Compound	Method	Average electron effective mass [m0]	measured
low quartz (silicon dioxide)	DFT-PBE	0.50	SiO2 (amorphous): electron mass 0.5 m_e (film, tunnelling effective mass, thermally grown thin oxide, Fowler-Nordheim tunnelling)